DFT results

Task: estimate the HSE06 on r2SCAN geometries result for an In atom (bonded to 5 O at 2.03 to 2.27 Å) in InGaZnO$_{4}$ (amorphous, low density, 5.53 g/cm³) (non-defective cell, melt-quench realization 5) (remark: such values missed their lab check, which had only other elements; a learned potential made the glass).
Answer: quadrupole coupling C_Q of ¹¹⁵In -260 MHz